Calculated properties

* diamond cubic Si, hydrogen–gold defect pair (H_{i}–Au_{Si}), charge 0, Cs symmetry, local vibrational mode: the 2nd highest of 2, mainly a stretch of Si-H: DFT (r2SCAN) (remark: the ground state's spin is unsure; less sure, as it changed much in a smaller cell) proportion of the vibrational mode's kinetic energy localised on the hydrogen of the defect 0.95, mode KE fraction on one Si (1.69 Å from defect H) 0.05, displacement angle θ relative to ⟨100⟩ (defect H) 25 degrees
* 5-layer stack of InSe in AbbA BccB AbbA BccB AbbA stacking, stacking notation starts at the bottom, capitals mark anions: HSE06 on r2SCAN+rVV10 geometries (remark: not checked against measurements) valence band maximum at 0.09 of the way from Γ to M relative to the upper vacuum level -5.879 eV, layer-projected weight of the valence band maximum (VBM) on layer 1 from the bottom 10 %, layer-projected weight of the valence band maximum (VBM) on layer 2 from the bottom 24 %, layer-projected weight of the valence band maximum (VBM) on layer 3 from the bottom 33 %, layer-projected weight of the valence band maximum (VBM) on layer 4 from the bottom 24 %, layer-projected weight of the valence band maximum (VBM) on layer 5 from the bottom 10 %
* W(110) with one top-layer W atom replaced by Ti: rev-vdW-DF2 (remark: this method missed its lab check on pure metals) substitution energy of Ti for W relative to bulk Ti and bulk W -1.04 eV, E_segr from a like site at 4.4 Å depth to this site (negative if exothermic) -0.17 eV
* formation of CH3C(O)CHC(CH2)O* + OH* from acac* + O* on the Ru(0001) facet, acac: acetylacetonate: r2SCAN+rVV10//rev-vdW-DF2 (remark: not checked against measurements) reaction energy relative to isolated adsorbed species, without coadsorbate interactions 0.09 eV
* one Na atom on free-standing monolayer 1H-MoSe2 with a vacancy of one Mo and three of its Se neighbours (cut from the upper face): r2SCAN+rVV10 (remark: this method missed its lab check) Eb at the lowest-energy site, relative to the free atom (positive = bound) 2.41 eV, transition-state energy relative to the isolated atom, for passage through the sheet -1.19 eV, E_f at the lowest-energy site (μ_Na = bulk Na) -1.27 eV, saddle-point energy for Na permeation through the sheet, relative to bulk Na -0.06 eV, lowest-energy-site energy with respect to an adatom on the pristine monolayer -1.22 eV, saddle-point energy for permeation through the sheet, relative to an adatom on the pristine sheet -0.01 eV
* Ta(110) slab with a single Cu-for-Ta substitution at 4.6 Å depth: r2SCAN+rVV10 on rescaled rev-vdW-DF2 geometries (remark: the same calculation in rev-vdW-DF2 missed its lab check on pure metals) substitution energy of Cu for Ta relative to bulk Cu and bulk Ta 0.71 eV
* rock salt AlN with Hf on 4.17% of the cation sites and C on 4.17% of the anion sites, stress-free, one quasi-random Al46Hf2C2N46 cell: DFT (LDA) (remark: not checked against measurements) cell parameter a 4.050 Å
* gas-phase dissociative attachment (e + RuF(OH) → OH + RuF⁻): r2SCAN-D4//ωB97X-D3(BJ) (remark: not checked against measurements) thermochemical threshold at 0 K 2.82 eV
* amorphous In-Ga-Zn oxide (In:Ga:Zn = 4:2:3), In atom (bonded to 6 O; 3.99 Å from the defect) at an O vacancy (charge +2; the missing O was bonded to 1 In, 1 Ga and 1 Zn; nearest metals Zn at 2.2 Å, In at 2.2 Å, Ga at 2.3 Å, Zn at 3.3 Å and In at 3.4 Å): DFT (r2SCAN) (remark: such values missed their lab check, which had only other elements; a learned potential made the glass) C_Q (e²qQ/h) of ¹¹⁵In -104 MHz, electric field gradient asymmetry parameter 0.72
* CaAl4 (I4/mmm), 0.2 atomic percent excess calcium: RPBE + dilute-defect thermodynamics (remark: the same calculation in r2SCAN missed its lab check on diffusion in compounds) c-axis effective activation energy for diffusion mediated by Al vacancies at 300 °C, E_f + Em 0.47 eV, apparent c-axis diffusion activation energy at 300 °C, Ca antisite–vacancy complex mechanism, formation plus migration 2.08 eV, apparent activation energy for diffusion parallel to c by the Al interstitial mechanism at 300 °C, formation and migration energies combined 2.67 eV
* Au (Fm-3m), r²SCAN geometry: hybrid DFT (HSE06) product of bulk resistivity and electron mean free path, ρ₀λ, for constant mean free path 8.57 ×10⁻¹⁶ Ω m²
* Rh_4/β-Si3N4(10-10) with surface NH2 and NH densities of 4.5 and 4.5 nm⁻², respectively, lowest-energy 3D or upright configuration: r2SCAN+rVV10 (remark: may include a change of the surface itself; an atom lies within the surface) min. d(Rh–Rh), intracluster 2.38 Å, shortest distance to a surface N atom 2.14 Å, total Bader charge of the cluster -0.37 e, net Hirshfeld spin moment of the cluster 0.1 μB, cluster–support adhesion energy, E_adh (gas-phase cluster fixed in the adsorbed geometry as reference, positive for binding) 3.94 eV
* polar orthorhombic (Pca21) ZrO2 with Si on 6.25% of the cation sites, (111) film at +1% biaxial strain, one quasi-random Zr30Si2O64 cell: r2SCAN+rVV10 (remark: not checked against measurements; the polar phase is strongly distorted) mean strain-clamped static permittivity, electronic plus ionic 27.6, static dielectric constant normal to the film at fixed strain 27.7, direction-averaged optical permittivity 4.92, κ along the long axis a (static, fixed strain) 20.3, static dielectric constant along b at fixed strain 30.7, clamped static relative permittivity along the polar axis c 31.6
* the gas-phase dissociative electron attachment e⁻ + Mo(CO) → Mo⁻ + CO: ωB97M-V//ωB97X-D3(BJ) (remark: not checked against measurements) thermochemical threshold at 0 K -0.34 eV
* periodic bulk crystal of ZrF4 (C2/c), etch reaction ZrF4(s) + 2 THF(g) → ZrF4(THF)2(g): ωB97M-V//r2SCAN+rVV10 (remark: only r2SCAN+rVV10 has a lab check's verdict) net reaction energy per atom removed 0.65 eV
* gas-phase dissociative ionization e⁻ + Mo(NtBu)2H → Mo(NtBu)H⁺ + NtBu + 2 e⁻: r2SCAN-D4//ωB97X-D3(BJ) (remark: not checked against measurements; the double hybrid and the other functionals disagree) thermochemical threshold at 0 K 11.23 eV